Calculated properties

GeCrTe3 in R-3, #148, 2D sheet, 2-layer stack by DFT (PBEsol) -> net magnetic moment 0.60 μB per atom
Ge3STe2(010) surface in Cm, #8, d_slab = 6.1 Å by DFT (PBE) -> electron affinity 4.12 eV
SnSiC2 in P3m1, #156, neutral tin vacancy (site 2 of 2), 32 atoms/cell by optB86b-vdW (remark: doubtful: the moment doesn't fit the electron count, so bands are partly filled on this k-mesh) -> net spin moment of the cell 0.686 μB, largest spin moment on one atom 0.233 μB
GeSb2Se4 in R3m, #160 by rev-vdW-DF2 (remark: doubtful: the gap is so narrow that the bands may be inverted) -> hole mass (harmonic mean over directions) 0.168 m_e
RbAuIBr2 in P-1, #2, neutral gold on the iodine site, 30-atom cell, μi = μi(pure element) by r2SCAN meta-GGA -> formation energy 1.53 eV
TiMoN2(11-20) surface in P-3m1, #164, d_slab = 9.9 Å by DFT-LDA -> density of states within about 0.2 eV of the Fermi level 0.474 states/eV per atom
beta-InSe in P63/mmc, Zn substituting for In, 1 in 16 by PBE+D3(BJ) (remark: doubtful) -> net spin moment of the cell 0.174 μB, largest spin moment on one atom 0.012 μB
silicon carbide(10-10) surface in P6_3/mmc, #194, d_slab = 5.0 Å by DFT (PBEsol) -> ionization potential 5.85 eV [expt.: SiC (phase not stated): ionisation energy 6.5 eV (approximate value)]
rock-salt SnTe in Fm-3m, (110) surface, 4.5 Å film by DFT (PBE) -> surface energy 0.15 J/m²
ThSc3 in Pm-3m by DFT (PBEsol) (remark: doubtful) -> density of states within about 0.4 eV of the Fermi level 1.460 states/eV per atom, energy of mixing from Th and Sc in the Fm-3m structure -1.805 meV/atom
BiSbSe3 in R3m, #160 by PBE+D3(BJ) -> lattice constant a 4.085 Å, lattice constant c 28.23 Å
La3ScIn2(10-10) surface in P-3m1, #164, d_slab = 4.8 Å by DFT (PBE) -> density of states within about 0.2 eV of the Fermi level 1.542 states/eV per atom